Calculated properties

According to PET-OMat-S (machine-learned potential), AuAg₂TeSe₃Br (Cm) has a highest zone-centre vibration of the computed cell of 205.3 cm⁻¹ and an energy of mixing from Ag3TeSe3Br and Au3TeSe3Br in the R3m structure of 1.116 meV/atom.

According to PET-OMAD-S (machine-learned potential), Sn₂PbTe₂Se (C2) has a highest zone-centre vibration of the computed cell of 123.1 cm⁻¹ and an energy of mixing from PbSn2Te3 and PbSn2Se3 in the Immm structure of 9.889 meV/atom.

According to HSE06, BiCdInBr₅Cl (P1) has a highest zone-centre vibration of the computed cell of 190.7 cm⁻¹ and an energy of mixing from InCdBiCl6 and InCdBiBr6 in the P312 structure of 0.695 meV/atom.

At the HSE06+D3 level, ordered Zr₀.₅Ti₀.₅S₃ (Pm) shows a highest zone-centre vibration of the computed cell of 595.1 cm⁻¹ and an energy of mixing from ZrS3 and TiS3 in the P21/m structure of 18.06 meV/atom.